Simulation summary

## wurtzite beryllia, (10-10) face, 18.7 Å film
GGA-PBEsol results
surface energy: 1.52 J/m^2

## AlGaN2 (P3m1), (11-20) face, 4.7 Å film
PBE+D3(BJ) results
remark: doubtful: it includes the strain energy of another functional's geometry
surface energy: 2.44 J/m^2

## AgGaSbCl (R3m), (11-20) surface, 4.4 Å film
LDA results
surface energy: 0.36 J/m^2

## ScAg2 (I4/mmm), (100) surface, 5.4 Å film
PET-OMAD-S (machine-learned potential) results
surface energy: 1.61 J/m^2

## NiRuSi2 (Pmn21), (010) face, 5.5 Å film
SevenNet-0 (machine-learned potential) results
surface energy: 1.88 J/m^2

## AgCo2Ir (Pmmm), (110) face, 4.3 Å film
GGA-PBEsol results
surface energy: 1.92 J/m^2

## L12 Fe3Ge, (111) face, 4.2 Å film
LDA results
remark: doubtful: it includes the strain energy of another functional's geometry
surface energy: 2.08 J/m^2

## Al2Co2Ti (I4mm), (110) face, 6.0 Å film
GGA-PBEsol results
surface energy: 2.16 J/m^2

## GeSiO4 (Cmmm), (100) surface, 12.3 Å film
SevenNet-0 (machine-learned potential) results
surface energy: 1.03 J/m^2

## Li2HCl (R-3m), (10-10) face, 4.8 Å film
r²SCAN results
surface energy: 0.35 J/m^2

## HgCd4S5 (R3m), (11-20) face, 6.2 Å film
MACE-MPA-0 (machine-learned potential) results
surface energy: 0.34 J/m^2

## ZrPtSi (F-43m), (110) surface, 6.4 Å film
LDA results
remark: doubtful: it includes the strain energy of another functional's geometry
surface energy: 2.42 J/m^2

## CdMgS2 (P3m1), (11-20) face, 8.1 Å film
r²SCAN results
surface energy: 0.52 J/m^2

## In3NAs2 (I-4m2), (100) face, 6.1 Å film
r²SCAN results
surface energy: 0.68 J/m^2

## cubic nickel diphosphide (Pa-3), (001) face, 13.5 Å film
WC results
remark: doubtful: it includes the strain energy of another functional's geometry
surface energy: 1.40 J/m^2

## tantalum monoarsenide (TaAs) (I41md), (100) face, 8.6 Å film
SCAN results
remark: doubtful: it includes the strain energy of another functional's geometry
surface energy: 2.46 J/m^2

## FeMnKAs2 (Cmme), (110) face, 7.3 Å film
PET-OMat-S (machine-learned potential) results
surface energy: 0.80 J/m^2

## In2Ca (P63/mmc), (11-20) face, 9.7 Å film
LDA results
remark: doubtful: it includes the strain energy of another functional's geometry
surface energy: 1.06 J/m^2

## WPb2 (P6222), (0001) surface, 12.7 Å film
GGA-PBE results
surface energy: 0.38 J/m^2

## CrB-type nickel monoboride, (001) face, 8.9 Å film
GGA-PBEsol results
surface energy: 2.82 J/m^2

## Rh3Si2 (P-3m1), (0001) surface, 5.0 Å film
revPBE results
remark: doubtful: it includes the strain energy of another functional's geometry
surface energy: 1.58 J/m^2

## SnPb2SSe2 (P3m1), (11-20) face, 6.5 Å film
PET-MAD-S 1.6 (machine-learned potential) results
surface energy: 0.47 J/m^2

## AlGa2P3 (P3m1), (11-20) face, 3.9 Å film
GGA-PBEsol results
remark: doubtful: it includes the strain energy of another functional's geometry
surface energy: 0.73 J/m^2

## GaInSbAs (P3m1), (11-20) face, 4.2 Å film
MACE-MPA-0 (machine-learned potential) results
surface energy: 0.29 J/m^2